Formula; Symmetry; Case; Functional; Remark; Average electron effective mass [m0]; experiment
ordered Hf0.5Zr0.5O2; #59; -; AM05; -; 0.86; -
Mg2Zn3S4Se; R3m; +3% biaxial strain in the (0001) plane; GGA-PBE; -; 0.18; -
Al2S2Se2Zn; #35; -; LDA; -; 0.33; -
ordered Na0.5Li0.5Ta0.5Nb0.5O3; #146; under biaxial strain of +1.5% in the (0001) plane, other dimensions fixed; vdW-DF-cx; -; 1.02; -
ordered SnZr0.5Ti0.5O3; #25; -; LDA; -; 0.33; -
ordered Sn0.25Ge0.75O2; #12; -; LDA; -; 0.23; -
ordered In1.5Al0.5O3; #146; strained +3.6% in shear between [1-100] and [0001]; GGA-PBE; -; 0.19; -
ScPb2SbO6; Imm2; -2.4% biaxial strain in the (100) plane, other dimensions held; GGA-PBE; -; 0.33; -
HfO9Pb3Ti2; #65; -; LDA; -; 0.68; -
B20 ruthenium monosilicide; -; -; GGA-PBE; doubtful: the gap is so narrow that the bands may be inverted; 1.02; -
CaGeO6Ti2; #225; P = 3 GPa; optB88-vdW; -; 0.56; -
C6Si5Sn; #156; -; GGA-PBEsol; -; 0.41; -
KO3Br; R3m; -3% biaxial strain in the (0001) plane, other dimensions held; GGA-PBE; -; 0.80; -
ordered W0.2Mo0.8S2; #8; -; GLLB-SC; doubtful; 0.61; -
arsenic(III) selenide; #12; uniaxial strain ε = -1% along [001]; LDA; -; 0.20; unstrained As2Se3 (phase not stated): electron mass 0.36 m_e
MgNaO4V; #63; -; GGA-PBEsol; doubtful; 5.24; -